First-principles data

- α-SnS (space group Pnma), (110) surface, 3.8 Å film: rev-vdW-DF2 electron affinity (EA) 4.40 eV [lab value: SnS (Pnma): electron affinity = 3.65 eV (single crystal, 300 K, XPS and IPES)]
- ordered ZrBr1.5Cl2.5 (space group No. 1): PBE+D3(BJ) density ρ 3.393 g cm⁻³, average nearest-neighbor distance 2.440 Å, unit cell dimension a 6.298 Å, b-axis lattice constant 6.469 Å, c lattice constant 7.594 Å, average Cl nearest-neighbor distance 2.431 Å
- Si3GeO8 (space group C2), neutral Ge-on-Si antisite (site 1 of 2), 24-atom cell, from the pure elements: WC (remark: doubtful: it includes the strain energy of another functional's geometry) E_f 3.75 eV
- In2Ga2AsSb3 (space group P1), Al substituting for Ga (next to 4 Sb), 1 in 8: r2SCAN meta-GGA unit cell dimension a 4.400 Å, b-axis lattice constant 7.638 Å, c lattice constant 7.652 Å, mean dopant-site bond length (CN = 4) 2.663 Å, volume change per atom 0.001 %
- KCl, thin film exposing the (110) face, about 9 Å thick, with Na for the outermost K: r2SCAN meta-GGA ionization potential (IP) 6.62 eV
- Nb2S5 (space group Pmmn), (010) surface, 15.1 Å film: DFT-LDA surface energy γ 0.57 J m-2
- wurtzite BP(11-20), 14.4 Å film: DFT (PBE) surface energy γ 1.60 J m-2
- Al3PAs2 (space group No. 44), neutral arsenic-on-phosphorus antisite defect, 30-atom cell, from the pure elements: SCAN (remark: doubtful: it includes the strain energy of another functional's geometry) E_f 0.29 eV